{"formula": "KBSiS4", "sg": "I-4, tetragonal", "xc": "PET-OMAD-S (machine-learned potential)", "remark": "without LO-TO splitting", "top zone-centre optical mode [cm-1]": 605}
{"formula": "NbV3C4", "sg": "Pmm2", "xc": "PET-OMat-S (machine-learned potential)", "remark": "without LO-TO splitting", "top zone-centre optical mode [cm-1]": 673}
{"formula": "AgBSe2", "sg": "I-42d, tetragonal", "xc": "PET-MAD-S 1.6 (machine-learned potential)", "remark": "without LO-TO splitting", "top zone-centre optical mode [cm-1]": 566}
{"formula": "HfTaIr4Zn2", "sg": "P4/mmm", "xc": "PET-OMat-S (machine-learned potential)", "remark": "without LO-TO splitting", "top zone-centre optical mode [cm-1]": 200}